compound & space group & system & functional & remark & result \\
\hline
reaction Rh(MeCp)* + H* → Rh* + MeCpH* on Rh(111) & - & MeCpH: 1-methylcyclopentadiene & harmonic transition-state theory on rev-vdW-DF2 & this method missed its lab check on barriers; the saddle is only one stage's, and another may be higher; DFT didn't follow the whole path & log10 of the forward reaction rate per site in s⁻¹ at unit coverages and 200 °C -0.2; log10 of the forward reaction rate per site in s⁻¹ at unit coverages and 300 °C 1.9; log10 of the forward reaction rate per site in s⁻¹ at unit coverages and 400 °C 3.3; log10(k_rev/s⁻¹) at 300 °C, per site at unit coverages 10.0 \\
the reaction MoCp(CO)2(NO)* → Mo(cyclo[CCHCHCHCH])(CO)2(NO)* + H* on Mo(111) & - & - & harmonic transition-state theory on rev-vdW-DF2 & this method missed its lab check on barriers; the barrier may be too low, as DFT didn't follow the whole path; it probably has a faster way to split & lg(k_fwd/s⁻¹) at 200 °C 4.9; lg(k_fwd/s⁻¹) at 300 °C 6.5; lg(k_fwd/s⁻¹) at 400 °C 7.6; log10(k_rev/s⁻¹) at 300 °C, per site at unit coverages 9.3; base-10 logarithm of the reactive sticking coefficient at 300 °C 0.0 \\
amorphous In-Ga-Zn oxide (In:Ga:Zn = 4:1:1) & - & In atom (neighbours O at 2.08, 2.19, 2.20, 2.21 and 2.25 Å; nearest metal Zn at 3.01 Å; 5.06 Å from the defect) at an O vacancy (charge +1; the missing O was bonded to 2 In and 1 Ga; nearest metals In at 1.9 Å, In at 2.0 Å, Ga at 2.8 Å, In at 3.2 Å and In at 4.0 Å) & HSE06 on r2SCAN geometries & a learned potential made the glass; it may ionize in a larger cell; this form is never the stable one in HSE06 & spin-up minus spin-down s-electron count in the atomic PAW sphere 0.003 electrons; l = 1 projected spin population in the atom's PAW augmentation sphere 0.001 electrons; l = 2 spin population in the atom's PAW augmentation sphere 0.000 electrons \\
second reaction intermediate of Si–N bond cleavage by H2O, assisted by H3PO4, in the SiH(OH)2-NHSiH3 cluster model of silicon nitride in water & - & 3 further explicit waters, etchant at 1 mol/L, associative path; at this point: adduct & ωB97M-V/SMD//B3LYP-D4 & - & Wiberg bond index (WBI) for the Si-N bond to the departing group 0.36; IAO partial charge of the central Si 1.60 e; IAO atomic charge on the departing N atom -0.94 e \\
the gas-phase reaction Zr(NHiPr)(NMe2)3 → Zr(NH2)(NMe2)3 + propene & - & - & transition-state theory on ωB97M-V//PBE0-D3(BJ) & not checked against measurements & log10[k∞(200 °C)/s⁻¹] -18.4; log10[k∞(300 °C)/s⁻¹] -12.9; log10[k∞(400 °C)/s⁻¹] -9.0 \\
HSCH⁻ + H dissociation channel of isolated CH2SH⁻ & - & parent molecule: sulfanylmethyl radical & ωB97M-V//ωB97X-D3(BJ) & not checked against measurements & dissociation energy at 0 K 3.89 eV \\
Al-doped rutile TiO2 with 2 Al replacing Ti and 1 O vacancy per 16 formula units & - & lowest arrangement found, (100) film at -2% biaxial strain, space group Cm, the ideal rutile cell's axes, single domain at 0 K and fixed strain & LDA & the same calculation in r2SCAN+rVV10 missed its lab check; the rutile cell can't hold a distortion that may lower it; undoped rutile TiO2 comes out much too soft & isotropic average of the static dielectric tensor 94.5; static ε_r perpendicular to the film surface 72.3; ε_s along a 72.6; static relative permittivity along the b axis 57.3; c-axis static dielectric constant 154 \\
the fcc Al(111) / 3.2 O atoms per nm² / fcc Al(111) junction & - & listed from the bottom up, close-packed rows parallel, the two leads aligned & LAK + Landauer transport & the same calculation in r2SCAN missed its lab check on sharp joins of pure metals; an idealized interface & resistance-area product 0.252 fΩ m²; mean electron reflection probability 25.7 %; specific Landauer conductance (per unit area) 1.021 ×10¹⁵ S/m² \\
amorphous indium-gallium oxide (1:2 In:Ga) & - & In atom (bonded to 6 O; 3.64 Å from the defect) at interstitial H (charge -1; as H on metal; nearest metals In at 1.8 Å, In at 2.0 Å, Ga at 2.8 Å, In at 3.0 Å and In at 3.6 Å) & HSE06 on r2SCAN geometries & such values missed their lab check, which had only other elements; a learned potential made the glass; usually not the lowest form at this charge; includes a lasting rearrangement of the glass & ¹¹⁵In NQCC (C_Q) 160 MHz \\
the gas-phase dissociative electron attachment e⁻ + Co(SiH3)(CO)3 → Co(CO)3 + SiH3⁻ & - & - & ωB97M-V//ωB97X-D3(BJ) & not checked against measurements; the double hybrid and the other functionals disagree & 0 K thermochemical threshold energy 0.54 eV \\
In-Ga-Zn oxide (amorphous, 5:1:6 metal atomic ratio) & - & O vacancy (charge +1; the missing O was bonded to 3 In and 1 Zn; nearest metals Zn at 1.8 Å, In at 2.3 Å, In at 2.5 Å, In at 2.8 Å and In at 2.9 Å) & r²SCAN & not checked against measurements; a learned potential made the glass; it may ionize in a larger cell; this form is never the stable one in HSE06 & overall ESR hyperfine broadening from In, Ga and H nuclei (standard deviation σ) 121.7 mT; overall ESR hyperfine broadening from In, Ga and H nuclei (standard deviation σ, single dominant nucleus excluded) 22.8 mT; unpaired-spin participation ratio relative to the cell size (about 160 atoms) 0.086 \\
otherwise H-terminated Si0.5Ge0.5(001)-(2×1), coherently strained to Si (−2.0% strain) & - & reaction Cl* + H* → HCl(g) (recombinative desorption) at neighbouring atoms of two dimers in one row (Si-Cl and Si-H), surface supercell of 2.36 nm² & r2SCAN+rVV10 & this method missed its lab check on barriers; a lower path may exist; one random arrangement of the alloy; the saddle may be that of another motion & activation energy 3.12 eV; energy barrier of the reverse surface reaction, from adsorbed products 0.15 eV; energetic span δE, max(E_j − E_i) with state j after state i, desorption included 3.23 eV \\
AuCu3-type lanthanum tristannide & - & - & RPBE + Boltzmann transport & the same calculation in r2SCAN missed its lab check; the lattice has imaginary phonons at 295 K in one or more functionals & ρ_ph(295 K) 24.1 uOhm cm; ρ_ph(373 K) 30.4 uOhm cm; ρ_ph(673 K) 54.0 uOhm cm \\
SiF3N(CH3)2 on the Si-terminated PtSi(011) surface (axes b < a < c) & - & - & rev-vdW-DF2 & this method missed its lab check & adsorption energy (negative values indicate binding) -0.82 eV; E_form relative to CH4, NH3, SiH4, HF and H2 gases -3.39 eV \\
α-aluminium oxide & R-3c & Hf(Al), total spin moment of 1 μB in the 0 charge state and 0 μB in the -1 charge state & r²SCAN & - & ΔQ in the one-dimensional configuration coordinate diagram (0/-1) 5.01 amu^½ Å; maximum displacement of any atom between the q = 0 and q = -1 geometries 0.87 Å \\
gas-phase DI channel e⁻ + Ti(O)H → 2e⁻ + TiH⁺ + O & - & - & ωB97M-V//ωB97X-D3(BJ) & not checked against measurements; unsure, as CCSD(T) disagrees & 0 K thermochemical threshold energy 13.40 eV \\
the gas-phase ion-pair formation e⁻ + MoCp2Me2 → MoCp2Me⁺ + CH3⁻ + e⁻ & - & - & PBE0-D3(BJ)//ωB97X-D3(BJ) & not checked against measurements; a ground state's spin is unsure & 0 K thermochemical threshold energy 7.62 eV \\
a-SiO2 with 4.1 Si-CH3 groups/nm² & - & etch step (*O)3Si(CH3) + HF(g) + NH3(g) → (*O)3SiF + CH4(g) + NH3(g) (HF replacing CH3, with NH3 as the proton's relay), reaction site: Si, initial bonds to O: 1.61, 1.64 and 1.66 Å, to C: 1.84 Å, bond broken: 1.84 Å, cell area: 1.45 nm² & r2SCAN+rVV10 & one patch of a glass that a learned potential made; one site of one small amorphous model; the saddle covers only a later part of the step & ΔZPE‡ (relative to the adsorbed state) -0.04 eV; ZPE(TS) − ZPE(separated reactants) 0.12 eV \\
the gas-phase dissociation GeMe3(StBu)⁻ → GeMe3⁻ + StBu & - & - & ωB97M-V//ωB97X-D3(BJ) & not checked against measurements; the ion is at best metastable & dissociation energy at 0 K 1.56 eV \\
HCO* → CH* + O* on Pt(111) & - & - & optB88-vdW//rev-vdW-DF2 & not checked against measurements & reaction energy relative to isolated adsorbed species, without coadsorbate interactions 0.39 eV \\
β-Si3N4(0001) with NH2 and NH coverages of 6.0 and 6.0 nm⁻² & - & band of the antisymmetric C-H stretch of CH3 bonded to C (2 modes per cell) at the reacting site after the step N-H* + Si(nPr)Cl3 → N-Si(nPr)Cl2* + HCl, simulation cell of 1.5 nm² & r2SCAN+rVV10 & such values missed their lab check in r2SCAN+rVV10; the product may have lower forms & intensity-weighted mean harmonic frequency 3086 1/cm; band position with Morse anharmonic correction 2957 1/cm; ω_harm (D in place of H) 2285 1/cm \\
Ir(111), with a quarter layer of O in fcc hollows (2×2) & - & etch step HF(g) → F (on 1 Ir) + H (on 1 O) (HF splitting its H-F bond, starting over Ir and O), 1.02 nm² cell & r2SCAN+rVV10 & not checked against measurements & forward activation barrier starting from the adsorbed reactant 0.21 eV; saddle-point energy relative to the separated reactants -0.17 eV; activation barrier in the reverse direction 0.34 eV; E_a,overall (largest rise from any state to a later one) 0.21 eV \\
reaction Al(CH3CH(CH2)CH3)2* + Ti(N(CH3)2)2Cl2* → Al(CH3CH(CH2)CH3)2Cl* + Ti(N(CH3)2)2Cl* on Al-terminated γ-TiAl(110) & - & - & rev-vdW-DF2 & this method missed its lab check & activation energy E_a (reference: reactants adsorbed separately) 0.56 eV \\
HfSi2 & Cmcm & Hf vacancy & r2SCAN + transition-state theory with r2SCAN vibrations & this method missed its lab check on diffusion in compounds; a lower path may exist & log₁₀ of the defect's own diffusivity parallel to b (cm²/s, not multiplied by defect concentration) at 300 °C -53.4 \\
gas-phase reaction Al(CH3)3 + Si(OH)3(Si(OH)3) → Al(Si(OH)3)(CH3)2 + Si(OH)3(CH3) & - & second reactant: a molecular model of an oxygen vacancy, which is an Si-Si bond; surface modeled: silica & transition-state theory with Eckart tunneling on PW6B95-D3(BJ)//ωB97X-D3(BJ) & not checked against measurements; the pair has a much lower bound form, so the molecule may stay on the site instead; another of the model's groups binds in the highest saddle, which may lie too low & decadic logarithm of the reaction rate constant in cm³ per molecule per second at 100 °C in the high-pressure limit -23.7; decadic logarithm of the reaction rate constant in cm³ per molecule per second at 200 °C in the high-pressure limit -22.1; decadic logarithm of the reaction rate constant in cm³ per molecule per second at 300 °C in the high-pressure limit -21.0; decadic logarithm of the reaction rate constant in cm³ per molecule per second at 400 °C in the high-pressure limit -20.2 \\
In-Ga-Zn oxide (amorphous, 1:3:2 metal atomic ratio) & - & Ga atom (bonded to 4 O at 1.80 to 1.86 Å) (the lower in coupling of 2 such), defect-free quenched configuration #4 & LAK on r2SCAN geometries & such values missed their lab check; a learned potential made the glass & ⁷¹Ga quadrupole coupling constant (C_Q) -13.0 MHz \\
gas-phase dissociation HfBr(NMe2)3⁺ → Hf(NMe2)3 + Br⁺ & - & - & ωB97M-V//ωB97X-D3(BJ) & not checked against measurements & dissociation energy at 0 K 9.23 eV \\
hydroxylated monoclinic HfO2(-111), with 2.3 terminal OH and 2.3 bridging OH per nm² & - & reaction O-H* + AlMe2(OiPr) → O-AlMe(OiPr)* + CH4 (first ligand exchange), simulation cell of area 1.31 nm² & r2SCAN+rVV10 & charges from the smooth valence density & Bader charge on the reacting H atom in the transition state 0.53 e; Bader charge on the reacting Al atom in the transition state 2.42 e; Bader charge on the reacting C atom in the transition state -0.62 e \\
atomic Br adlayer on Al/Sc-terminated Al3Sc(111) & - & A = 1.16 nm² & rev-vdW-DF2 & not checked against measurements & mean energy of formation per adsorbate from Br2(g) at 6.9 per nm² -2.14 eV; mean energy of formation per adsorbate from Br2(g) at 7.7 per nm² -2.08 eV; mean energy of formation per adsorbate from Br2(g) at 10.3 per nm² -1.81 eV \\
otherwise H-covered Si(001)-2×1, with one Sb atom in the nearest like top site that isn't bonded to the site & - & reaction SiHCl3(g) → SiHCl2* + Cl* (dissociative adsorption) at the two atoms of one dimer (bare Si and bare Si), no H on Sb, 2.36 nm² cell & transition-state theory on rev-vdW-DF2//r2SCAN+rVV10 & r2SCAN+rVV10 missed its lab check on barriers & log10(k/s⁻¹) from the adsorbed state at 800 °C 10.9; log10(k/s⁻¹) from the adsorbed state at 1000 °C 11.0 \\
an O vacancy holding one H in amorphous In-Ga-Zn oxide (In:Ga:Zn = 2:1:3) & - & charge +1, with H bonded to Ga at 1.57 Å, Zn at 1.99 Å, and 2.41 Å from the nearest O & r²SCAN & a learned potential made the glass; this method's wavenumbers just missed their lab check & wavenumber of the stiffest harmonic H mode 1887 1/cm; q_Bader(H) -0.41 e \\
gaseous W(CO)2(PH3) & - & name: dicarbonyl(phosphine)tungsten & ωB97M-V//ωB97X-D3(BJ) & - & spin multiplicity of the ground state 1 \\